First-principles data

formula & symmetry & system & functional & remark & result & experiment \\
\hline
Pd2B & C2/m & - & r²SCAN+rVV10 & - & energy of formation -0.2 eV/atom & - \\
scandium platinum arsenide (ScPtAs) & F$\bar{4}$3m & - & HSE & - & calculated band gap 0.2 eV & - \\
Hf3Zr3As3PN2 & Cm & - & GGA-PBEsol & - & calculated band gap 0.0 eV & - \\
intermetallic CuAu$_2$AgIn & P3m1 & - & HSE & - & lowest optical phonon at the zone centre (negative if imaginary) 41.86 cm⁻¹ & - \\
barium palladium oxide (BaPdO$_3$) & P6$_3$22 & - & GGA-PBEsol & doubtful & mean electron mass 1.87 m_e & - \\
magnesium cadmium zinc telluride (MgCd$_2$ZnTe$_4$) & Pmm2 & - & HSE & - & mean distance from Mg to its 4 nearest neighbours 2.796 Å & - \\
intermetallic Au$_{10}$InSn & C2/m & - & WC & - & density of states within about 0.4 eV of the Fermi level 0.312 states/eV per atom & - \\
magnesium lead tin sulfide (Mg$_2$PbSnS$_4$) & P2/m & - & MACE-MPA-0 (machine-learned potential) & - & shear modulus (Hill average) 31.29 GPa; Young's modulus (Hill average) 80.31 GPa; Poisson's ratio (Hill average) 0.283; longitudinal speed of sound in a polycrystal 4.667 km/s; transverse speed of sound in a polycrystal 2.566 km/s; elastic Debye temperature 304.1 K & - \\
intermetallic TiMoNi & I4mm & - & SevenNet-0 (machine-learned potential) & - & shear modulus (Hill average) 12.47 GPa; Young's modulus (Hill average) 36.50 GPa; elastic constant C11 173.6 GPa; elastic constant C12 155.6 GPa; elastic constant C13 177.5 GPa; elastic constant C33 234.1 GPa & - \\
Ga2 Ge1 S1 & I$\bar{4}$2d & - & GAM & doubtful: the gap is so narrow that the bands may be inverted & hole mass (harmonic mean over directions) 0.066 m_e & - \\
Al2 Ga1 N2 P1 & Cm & +2.4% biaxial strain in the (100) plane & r²SCAN & - & calculated smallest direct gap 0.787 eV & - \\
thallium strontium tin telluride (Tl$_2$SrSnTe$_4$) & I$\bar{4}$2m & - & HSE & - & calculated smallest direct gap 1.224 eV & - \\
calcium magnesium arsenide (CaMg$_5$As$_4$) & P$\bar{3}$m1 & -4.5% biaxial strain in the (10-10) plane & r²SCAN & - & calculated band gap 1.1 eV & - \\
Cd1 P1 Sb1 & I2$_1$2$_1$2$_1$ & - & HSE & - & calculated band gap 0.5 eV & - \\
S1 Se1 Si1 & I2$_1$2$_1$2$_1$ & - & WC & - & calculated band gap 2.4 eV & - \\
rubidium tetrachlorochromate(II) (Rb$_2$CrCl$_4$) & I4/mmm & - & GGA-PBEsol & - & density of states within about 0.2 eV of the Fermi level 0.126 states/eV per atom; spin polarisation near the Fermi level 100 %; largest spin moment on one atom 3.530 μB & ordered moment = 3.8 μB (K2NiF4 type, for Cr, 4.3 K, neutron scattering) \\
sodium lutetium oxide (NaLuO$_2$) & P6$_3$/mmc & at 4 GPa & HSE & - & calculated band gap 5.5 eV & - \\
intermetallic BaMg$_2$AuAg & Fmm2 & - & HSE & - & calculated band gap 0.0 eV & - \\
AlGa2PBi2 & I-4m2 & - & SevenNet-l3i5 (machine-learned potential) & - & volume 28 Å³/atom & - \\
barium titanium oxide (Ba$_3$Ti$_2$O$_7$) & Fmm2 & at 2.5 GPa & rVV10 & - & calculated band gap 2.1 eV & - \\
Ca1 F1 H2 Rb1 & P4/mmm & - & r²SCAN-L & - & energy of formation -1.5 eV/atom & - \\
molybdenum palladium germanide (MoPdGe) & P$\bar{6}$2m & - & r²SCAN & - & density of states within about 0.2 eV of the Fermi level 0.764 states/eV per atom & - \\
intermetallic NbCu$_2$ & P6/mmm & at 12 GPa & rSCAN & - & density of states within about 0.2 eV of the Fermi level 0.281 states/eV per atom; mean Fermi velocity 5.621 10⁵ m/s & - \\
hexagonal germanium dioxide & - & -0.8% uniaxial strain along [1-100] & HSE12s & - & calculated smallest direct gap 5.949 eV & unstrained GeO2 (hexagonal, quartz type, P3121): band gap = 6.6 eV \\